Simulation summary

With PBEsol, we obtain for the point defect v_Al^0 (site 2 of 3) in GaAl3O6 [R3] (40-atom cell) (remark: doubtful) a net spin moment of the cell of 3 μB.

Calculations on the point defect S_N (site 3 of 4) in alpha-silicon nitride [P31c] (1 in 16) with PBE yield a net spin moment of the cell of 1 μB and a largest spin moment on one atom of 0.093 μB.

With WC, we obtain for Cd substituting for Au in LiAuF6 [R-3] (1 in 4) a net spin moment of the cell of 3 μB and a largest spin moment on one atom of 0.385 μB.

Calculations on the point defect N_i^0 in Ga2AlN3 [P3m1] (36-atom cell) with PBE yield a net spin moment of the cell of 1 μB and a largest spin moment on one atom of 0.407 μB.